Calculated properties

Y3Lu3Al2O2 [Fmmm]
functional: HSE06
remark: doubtful: the cell and its end members may not have kept one structure
energy relative to the composition-weighted average of Y3AlO and Lu3AlO in their Pm-3m forms: -5.234 meV atom⁻¹